{"compound": "GeTe0.622Se0.378", "space_group": "R3m", "system": "random alloy", "method": "r2SCAN+rVV10", "volume per atom [Å³/atom]": 25.8}